First-principles data

At the PBE0-D3(BJ)//ωB97X-D3(BJ) level, the gas-phase ligand exchange Ti(CH3)Cl3 + Si2H6 → TiH(CH3)Cl2 + SiH3SiH2Cl (remark: not checked against measurements; the saddle lies below the separated products) shows an activation enthalpy ΔH‡ at 298 K for the singlet pathway from isolated reactants of 101.9 kJ/mol.
According to r2SCAN ΔSCF on r2SCAN+rVV10 geometries, an F atom (in F5W; bonded to W) of the adsorbed product of the step WF6 → WF5* + F* on bare Mo(110) slab (adsorbed at a surface density of 0.89 × 10¹⁴ per cm²) (remark: not checked against measurements; the product may have lower forms) has a F 1s BE shift, initial-state part (adsorbate-free surface WF added, reference: F bonded to W in gas-phase WF₆) of -3.17 eV.
At the DFT-HSE06 level, Al_Hf in a stack of (010)-oriented m-HfO₂ between (001)-oriented TiN electrodes with an O excess of 7.5 nm⁻² (within the monoclinic HfO₂ layer, d = 3.4 Å from the electrode's outermost plane, interface 1, 7 O neighbours, 9.4×10¹³ cm^-2) (remark: one site in one model; the defect moves or rebonds away from this site; includes a wider rearrangement of the stack; another form of the defect shifts it differently; only its sign was checked against measurements) shows a shift in electron barrier height (positive if the EWF increases) of 0.10 eV.
According to r2SCAN+rVV10, the band of the antisymmetric Mo-F stretch of F bonded to Mo (4 modes per cell) at the reacting site before the step O-MoF5* + H2O → O-MoF4(OH)* + HF (earlier: MoF6 binds at O-H and loses F as HF) on hydroxylated α-Al2O3(0001), with 15.3 bridging OH per nm² (1.4 nm² cell) (remark: not checked against measurements; less sure, as it couples to atoms that were held) has a per-cell infrared absorption intensity for light polarized normal to the surface of 33 km/mol.
According to r2SCAN ΔSCF, a W atom (bonded to 1 H at 1.97 Å, 2 O at 2.00 to 2.60 Å and 6 W at 2.68 to 3.29 Å; bonded to the added H; in the electrode's outer plane that the polarization points towards) at H on O's site (1.1 Å outside the electrode's outer plane that the polarization points towards) in a stack of orthorhombic Hf0.5Zr0.5O2 between W(001) electrodes with 6.0 more O per nm² (remark: atoms' shifts narrowly missed their lab check; one small model of the interface; the stack has a lower, rebuilt form; includes a wider rearrangement of the stack) has a ΔEB(W 4f) relative to the same atom in the defect-free system of 0.02 eV.
At the r2SCAN+rVV10 level, an O atom (bonded to 3 W of the surface) of reacted acetic acid (split into C2H4O (on W) and O (on W)) on bare W(110) slab (adsorbed at a surface density of 0.88 × 10¹⁴ per cm²) (remark: other products may be lower) shows a shortest O(adsorbate)–W(surface) bond length of 2.00 angstrom, a maximum O–W bond distance to the substrate of 2.12 angstrom and a vertical offset Δz from the highest non-H atom of the pre-adsorption surface of 1.2 angstrom.
According to ωB97X-D3(BJ), gaseous RhF2⁻ (triplet, anion of: rhodium difluoride) has a Hirshfeld atomic charge of Rh of -0.08 e, a Hirshfeld charge on each F atom of -0.46 e, an integrated spin density on the Rh atom (Hirshfeld partitioning) of 1.78 and an unpaired spin population on each fluorine from Hirshfeld analysis of 0.11.
According to ωB97M-V//ωB97X-D3(BJ), gaseous Rh(CO)(N2)⁻ (anion of: carbonyl(dinitrogen)rhodium) has a ground-state multiplicity of 1.
According to CCSD(T)//ωB97X-D3(BJ), the gas-phase dissociation SnMe2(NH2)2 → SnMe(NH2)2 + CH3 (remark: not checked against measurements) has a bond dissociation energy D_0 of 2.88 eV.
According to r2SCAN+SOC + Boltzmann transport with a constant relaxation time, Y3Ni6Ga2 in Im-3m (r2SCAN structure) (remark: the same calculation in r2SCAN missed its lab check on Hall coefficients for a constant mean free path) has an ordinary low-field Hall coefficient RH at 295 K (negative for electrons) of -8.54 ×10⁻¹⁰ m³/C.
According to harmonic transition-state theory on optB88-vdW//rev-vdW-DF2, RhCl(PF₃)₂* + SiH₃* → Rh(PF₃)₂* + SiH₃Cl* on Si-terminated RhSi(011) (MnP-type, b < a < c) (remark: the same calculation in rev-vdW-DF2 missed its lab check on barriers) has a common logarithm of the rate constant of the forward reaction in s⁻¹ per site, at 200 °C and unit coverages of 3.8, a common logarithm of the rate constant of the forward reaction in s⁻¹ per site, at 300 °C and unit coverages of 5.4, a common logarithm of the rate constant of the forward reaction in s⁻¹ per site, at 400 °C and unit coverages of 6.5 and a common logarithm of the rate constant of the back reaction in s⁻¹ per site, at 300 °C and unit coverages of 10.0.
According to PBEsol (partly with r2SCAN force constants) + T-matrix, erbium substituting for tin in rutile stannic oxide (defect charge of -1) (remark: not checked against measurements; the defect's scattering is probably a little low; a weak resonance can come from the cell's size) has a ν_res for phonon scattering of 1.9 THz.
At the LAK on r2SCAN geometries level, an In atom (bonded to 7 O at 2.18 to 2.42 Å) in non-crystalline In₂O₃ (sample 1, generated by quenching, no defect introduced) (remark: such values missed their lab check, which had only other elements; a learned potential made the glass) shows a C_Q(¹¹⁵In) of -142 MHz.
At the transition-state theory with Eckart tunneling on ωB97M-V//ωB97X-D3(BJ) level, the gas-phase ligand exchange Ru(EtCp)2 + AlCl3 → Ru(EtCp)Cl + Al(EtCp)Cl2 (remark: not checked against measurements; in ωB97M-V at 300 °C it's limited by the products' separation, so only an upper bound) shows a log10 of the high-pressure-limit rate constant (cm³ molecule⁻¹ s⁻¹) at 100 °C of -40.8, a log10 of the high-pressure-limit rate constant (cm³ molecule⁻¹ s⁻¹) at 200 °C of -33.7, a log10 of the high-pressure-limit rate constant (cm³ molecule⁻¹ s⁻¹) at 300 °C of -29.1 and a log10 of the high-pressure-limit rate constant (cm³ molecule⁻¹ s⁻¹) at 400 °C of -25.8.
At the HSE06 on r2SCAN geometries level, an O atom (bonded to 1 Ga and 2 Zn at 1.85 to 1.93 Å) in amorphous Ga-Zn oxide (Ga:Zn = 1:5) (defect-free, quenched sample 2) (remark: such values missed their lab check; a learned potential made the glass) shows an oxygen-17 quadrupolar coupling C_Q of 3.64 MHz.
According to rev-vdW-DF2, CH₃C(C)C(CH)CH₂(a) → CH₃C(C)C(C)CH₂(a) + H(a) on the Ru(10-15) facet (remark: this method missed its lab check) has a reaction barrier measured from the adsorbed reactant of 0.01 eV.